Calculated properties

r2SCAN+D3(BJ) predicts that TaMo4S6Se4 [Cm] has a cell length a of 12.53 Å, a b-axis lattice constant of 3.266 Å and a cell parameter along the c axis of 14.71 Å.
HSE06 predicts that MgZn3W4O16 (magnesium zinc tungsten oxide) [P2] has a cell length a of 6.755 Å, a b-axis lattice constant of 5.730 Å and a cell parameter along the c axis of 6.837 Å.